At the ωB97M-V//ωB97X-D3(BJ) level, the gas-phase dissociation MgCl(OH)⁻ → Mg(OH) + Cl⁻ (remark: not checked against measurements) shows a dissociation energy D_0 of 1.85 eV.

At the ωB97M-V//ωB97X-D3(BJ) level, the gas-phase dissociation AlF3(C2H4)⁺ (in loosely held pieces) → AlF3 + C2H4⁺ (remark: not checked against measurements) shows a dissociation energy D_0 of 0.42 eV.

At the ωB97M-V//ωB97X-D3(BJ) level, the dissociation of BClI⁻ into BCl⁻ and I in the gas phase (remark: not checked against measurements) shows a dissociation energy D_0 of 3.58 eV.

According to ωB97M-V//ωB97X-D3(BJ), the gas-phase dissociation BrF2⁺ → BrF + F⁺ (remark: not checked against measurements) has a dissociation energy D_0 of 8.21 eV.

According to ωB97M-V//ωB97X-D3(BJ), the gas-phase dissociation InMe2(NEtMe)⁺ → InMe2 + NEtMe⁺ (rearranged) (remark: not checked against measurements) has a dissociation energy D_0 of 0.99 eV.

At the ωB97M-V//ωB97X-D3(BJ) level, the gas-phase dissociation TeOCl2⁺ → TeOCl + Cl⁺ (remark: not checked against measurements) shows a dissociation energy D_0 of 5.36 eV.

At the ωB97M-V//ωB97X-D3(BJ) level, the Ni(CO)₂ + N₂⁺ product channel in the gas-phase dissociation of Ni(CO)₂(N₂)⁺ (remark: not checked against measurements; far from the other functionals; the double hybrid and the other functionals disagree) shows a dissociation energy D_0 of 9.24 eV.

According to ωB97M-V//ωB97X-D3(BJ), the gas-phase dissociation nBu⁺ (rearranged) → CH3CH2CH2CH⁺ (rearranged) + H (parent molecule: butyl radical) (remark: not checked against measurements) has a dissociation energy D_0 of 3.74 eV.

According to ωB97M-V//ωB97X-D3(BJ), the gas-phase reaction HfCl₄(C₂H₄)⁻ → HfCl₄⁻ + C₂H₄ (remark: not checked against measurements) has a dissociation energy D_0 of 1.02 eV.

At the ωB97M-V//ωB97X-D3(BJ) level, H loss from IrH(CO)₂⁺ to give Ir(CO)₂⁺ in the gas phase (remark: not checked against measurements; a ground state's spin is unsure) shows a dissociation energy D_0 of 3.23 eV.

At the ωB97M-V//ωB97X-D3(BJ) level, the gas-phase reaction S(O)H₂⁻ (weakly bound complex) → H₂S + O⁻ (remark: not checked against measurements) shows a dissociation energy D_0 of 2.09 eV.

According to ωB97M-V//ωB97X-D3(BJ), the gas-phase dissociation Nb(O)H⁺ → NbO + H⁺ (remark: not checked against measurements) has a dissociation energy D_0 of 8.69 eV.